First-principles data

Q: What does r2SCAN+D4 give for Ag2CdI4 (I-42m, #121) ((100)-plane biaxial strain: +2.4%)?
A: The softest optical mode frequency at q = 0 (negative if unstable) is 27.49 cm-1, the mean high-frequency relative permittivity is 4.388 and the mean long-wavelength refractive index is 2.095.